Simulation summary

Calculations on an O vacancy holding two H (charge +2) in a-InGaZnO4 obtained at a quenching rate of 3 K ps⁻¹ with DFT-r2SCAN (remark: not checked against measurements; a learned potential made the glass; with the core hole its sign may differ; some sites include a lasting rearrangement of the glass) yield a scatter (1σ) of the initial-state O 1s binding-energy shift among 8 sites, each averaged over the non-hydroxyl O within 4 Å of the defect, relative to the same atoms without it of 0.07 eV.